With DFT-r2SCAN, we obtain for Zn<sub>2</sub>SnO<sub>4</sub> (P<sub>4122</sub>) with a 6.25% W fraction on the Sn sublattice (7.7×10²⁰ cm⁻³) (without spin-orbit coupling, periodic arrangement of neutral dopant atoms, undoped bulk r2SCAN cell dimensions) (remark: not checked against measurements; dopant states pin the Fermi level, so the carrier count is an estimate) a mean energy of the second-lowest majority-spin W d level in the conduction band (above the valence band edge) of 2.99 eV, a bottom of the second-lowest majority-spin W d level in the conduction band (above the valence band edge) of 2.99 eV, a top of the second-lowest majority-spin W d level in the conduction band (above the valence band edge) of 3.01 eV, a filling of the second-lowest majority-spin W d level in the conduction band of 1 % and a share on W of the second-lowest majority-spin W d level in the conduction band of 71 %. With LAK on r2SCAN geometries, we obtain for MgZnO2 (Pmc21) with W on 6.25% of the Zn sites (1.3×10²¹ cm⁻³) (ordered alloy, periodic array of neutral dopants, at the undoped r2SCAN lattice, site symmetry 1, no spin-orbit coupling) (remark: not checked against measurements; another form is close in energy, and other methods may prefer it) a mean energy of the second-lowest majority-spin W d level in the conduction band (above the valence band edge) of 4.87 eV, a bottom of the second-lowest majority-spin W d level in the conduction band (above the valence band edge) of 4.75 eV, a top of the second-lowest majority-spin W d level in the conduction band (above the valence band edge) of 5.13 eV, a filling of the second-lowest majority-spin W d level in the conduction band of 0.0 % and a share on W of the second-lowest majority-spin W d level in the conduction band of 51 %.